DFT results

BiZnO2I (P21/m) was studied in r2SCAN+rVV10, where its electron effective mass parallel to the layers equals 1.0 m_0, its electron density-of-states effective mass equals 1.5 m_0, its conduction band effective density of states Nc at 300 K equals 4.6e+19 per cm³, its spacing of the two lowest CBs equals 0.30 eV, its hole effective mass mp* equals 1.2 m_0 and its hole mass mh along the layers equals 0.84 m_0.
AgPdO(AsO4) (C2/c) was studied in r²SCAN, where its Ag 4d electron count per atom (filled states) equals 9.7, its normalized first moment of the occupied Ag 4d projected density of states about EF equals -2.13 eV, its Pd 4d electron count per atom (filled states) equals 7.9, its normalized first moment of the occupied Pd 4d projected density of states about EF equals -4.28 eV, its As 4s electron count per atom (filled states) equals 0.6 and its normalized first moment of the occupied As 4s projected density of states about EF equals -10.57 eV.
Within HSE06, Sr6As2PI3 (C2/m) is found to have a calculated bandgap of 2.1 eV.
MgBi2 (P4/nmm) was studied in r2SCAN+rVV10, where its interband ε2 at 3 eV equals 19 and its interband ε2 at 5 eV equals 4.7.